Computed values

Mn6InZnN2 (manganese indium zinc nitride) (P4/mmm) by SevenNet-0 (machine-learned potential) => modulus of rigidity (Hill average) 49.05 GPa, Hill Young's modulus EH 118.8 GPa, elastic stiffness constant C11 158.8 GPa, elastic stiffness constant C12 32.00 GPa, elastic stiffness constant C13 22.13 GPa, elastic stiffness constant C33 146.3 GPa
strontium aluminum niobate (P4/mmm) by MACE-MPA-0 (machine-learned potential) => modulus of rigidity (Hill average) 97.29 GPa, Hill Young's modulus EH 242.2 GPa, Hill-averaged Poisson ratio 0.245, polycrystalline P-wave velocity 7.452 km/s, polycrystalline shear wave velocity 4.332 km/s, Debye temperature from elastic constants 616.1 K
Te2PbO6 (P21/c) by MACE-MPA-0 (machine-learned potential) (remark: doubtful: it relaxed to a cell whose proportions differ from the given one's by over 8%) => modulus of rigidity (Hill average) 19.23 GPa, Hill Young's modulus EH 47.36 GPa, Hill-averaged Poisson ratio 0.232, polycrystalline P-wave velocity 3.086 km/s, polycrystalline shear wave velocity 1.823 km/s, Debye temperature from elastic constants 230.3 K
AlLaFe2O6 (aluminum lanthanum iron oxide) (R3) by PET-OMat-S (machine-learned potential) => modulus of rigidity (Hill average) 66.15 GPa, Hill Young's modulus EH 173.8 GPa, elastic stiffness constant C11 281.1 GPa, elastic stiffness constant C12 122.8 GPa, elastic stiffness constant C13 91.83 GPa, elastic stiffness constant C33 235.6 GPa